DFT results

hybrid DFT (HSE06) predicts that monoclinic SnSbAs2 (space group Cm, monoclinic) has an average DOS within approximately ±0.2 eV of the Fermi level of 0.395 states/eV per atom and an average Fermi velocity of 10.27 10⁵ m/s. r²SCAN+rVV10 predicts that hexagonal hafnium monosilicide (HfSi) (space group P6_3/mmc, hexagonal) has an average DOS within approximately ±0.2 eV of the Fermi level of 0.149 states/eV per atom. WC gives orthorhombic ScHf4Ti (space group Amm2, orthorhombic) (under biaxial strain of -1.2% in the (100) plane) an average DOS within approximately ±0.2 eV of the Fermi level of 0.766 states/eV per atom. HISS predicts that tetragonal SrAuZn2Sn (space group I4mm, tetragonal) has an average DOS within approximately ±0.2 eV of the Fermi level of 0.272 states/eV per atom. PBEsol+SOC gives tetragonal TaFeIr2 (space group I-4m2, tetragonal) (remark: not the ground state) an average DOS within approximately ±0.2 eV of the Fermi level of 1.115 states/eV per atom, a largest local magnetic moment (spin contribution) of 2.095 Bohr magnetons and a maximum absolute m_orb over all atomic sites of 0.125 Bohr magnetons. DFT-LDA gives orthorhombic Ti3MoSi2 (space group Cmmm, orthorhombic) an average DOS within approximately ±0.2 eV of the Fermi level of 0.853 states/eV per atom. DFT-LDA gives orthorhombic VPd2 (space group Cmcm, orthorhombic) an average DOS within approximately ±0.2 eV of the Fermi level of 1.037 states/eV per atom, a spin polarization near the Fermi level of -10.47 % and a largest local magnetic moment (spin contribution) of 0.286 Bohr magnetons. DFT (PBEsol) predicts that tetragonal AuSn (space group I4/mmm, tetragonal) has an average DOS within approximately ±0.2 eV of the Fermi level of 0.440 states/eV per atom, an unscreened plasma energy averaged over polarisation directions of 9.199 eV, a ħω_p,ab of 9.272 eV, a Drude plasma frequency for light polarized along c of 9.050 eV, a directionally averaged resistivity–mean free path product of 7.681 10⁻¹⁶ Ω m² and a ρλ perpendicular to the c-axis of 7.516 10⁻¹⁶ Ω m². WC gives Re3Si (space group Pm-3n) an average DOS within approximately ±0.2 eV of the Fermi level of 0.932 states/eV per atom. DFT (r2SCAN) gives LaAuInGe2 (space group I-4m2) an average DOS within approximately ±0.2 eV of the Fermi level of 0.341 states/eV per atom, an unscreened plasma energy averaged over polarisation directions of 4.937 eV, a ħω_p,ab of 4.064 eV, a Drude plasma frequency for light polarized along c of 6.332 eV, a directionally averaged resistivity–mean free path product of 17.90 10⁻¹⁶ Ω m² and a ρλ perpendicular to the c-axis of 23.07 10⁻¹⁶ Ω m². AM05 gives monoclinic SrAs2 (space group P2_1/m, monoclinic) an average DOS within approximately ±0.2 eV of the Fermi level of 0.142 states/eV per atom. MVS gives HfZrB4 (space group Pmmm) an average DOS within approximately ±0.2 eV of the Fermi level of 0.086 states/eV per atom.